Computed values

We ran VASP (r²SCAN) with the Fermi model on the annealed (1250 °C/0.0016 s) Si stack of 20 nm at 6×10²⁰ P/cm³ over 1×10¹⁸ B/cm³ and found that its distance the dopant is driven in is 10.2 nm, its sheet resistance R$_{s}$ is 207 Ω/sq, its doping abruptness at the junction is 0.957 nm/decade and its N$_{active}$ at the surface is 33.1 10¹⁹ cm⁻³. We ran VASP (LDA) on the annealed (1250 °C/0.0018 s) Si stack of 22 nm at 5×10²⁰ P/cm³ over 1×10¹⁸ In/cm³ and found that its distance the dopant is driven in is 7.19 nm, its sheet resistance R$_{s}$ is 202 Ω/sq, its doping abruptness at the junction is 0.937 nm/decade and its N$_{active}$ at the surface is 39.6 10¹⁹ cm⁻³.